DFT results

[r²SCAN] La₅O₂NS₄ in C2/m: constant-volume specific heat (Cv, 298 K) = 0.311 J/g·K
[r²SCAN] HfNiSi in F-43m: constant-volume specific heat (Cv, 298 K) = 0.253 J/g·K
[r²SCAN] MgSnF₄ in P-1: constant-volume specific heat (Cv, 298 K) = 0.590 J/g·K
[r2SCAN+U] MnVF₄ in P2₁/c: constant-volume specific heat (Cv, 298 K) = 0.706 J/g·K
[r²SCAN] ThWO₄(TeO₃) in P2₁/c: constant-volume specific heat (Cv, 298 K) = 0.289 J/g·K
[r²SCAN] aluminum arsenate in Cmmm: constant-volume specific heat (Cv, 298 K) = 0.577 J/g·K
[r²SCAN] Mn₂AlCr₃Se₈ in R-3m: constant-volume specific heat (Cv, 298 K) = 0.352 J/g·K
[r2SCAN+rVV10] Cs2ZnCl4 in Pnma: constant-volume specific heat (Cv, 298 K) = 0.354 J/g·K
[r²SCAN] Sr₃InRhO₆ in R-3c: constant-volume specific heat (Cv, 298 K) = 0.395 J/g·K
[r²SCAN] Ag2SiF6 in C2/m: constant-volume specific heat (Cv, 298 K) = 0.501 J/g·K
[r²SCAN] RbUO₃Cl in P2₁/m: constant-volume specific heat (Cv, 298 K) = 0.311 J/g·K
[r2SCAN+U] SrMnO₂I in Cmcm: constant-volume specific heat (Cv, 298 K) = 0.347 J/g·K
[r²SCAN] LaBiAl2O6 in Imm2: constant-volume specific heat (Cv, 298 K) = 0.378 J/g·K
[r2SCAN+rVV10] MgGa2TeSe3 in P1: constant-volume specific heat (Cv, 298 K) = 0.311 J/g·K
[r²SCAN] Y₂TeO₆ in P2₁/c: constant-volume specific heat (Cv, 298 K) = 0.421 J/g·K
[r2SCAN+rVV10] germanium difluoride in P2₁2₁2₁: constant-volume specific heat (Cv, 298 K) = 0.601 J/g·K
[r²SCAN] CaCu₂O₄ in Pmna: constant-volume specific heat (Cv, 298 K) = 0.567 J/g·K
[r²SCAN] Gd₃Sb₅O₁₂ in I-43m: constant-volume specific heat (Cv, 298 K) = 0.319 J/g·K
[r²SCAN] Ga₂AlN₃ in Imm2: constant-volume specific heat (Cv, 298 K) = 0.477 J/g·K
[r²SCAN] EuVO4 in I41/amd: constant-volume specific heat (Cv, 298 K) = 0.422 J/g·K
[r²SCAN] lithium iodate in P6₃: constant-volume specific heat (Cv, 298 K) = 0.527 J/g·K
[r2SCAN+rVV10] BaSr₂CaTe₄ in P2/m: constant-volume specific heat (Cv, 298 K) = 0.226 J/g·K
[r2SCAN+rVV10] BiGaAl₂S₆ in C2/c: constant-volume specific heat (Cv, 298 K) = 0.417 J/g·K
[r²SCAN] CaBiO(PO4) in P-1: constant-volume specific heat (Cv, 298 K) = 0.398 J/g·K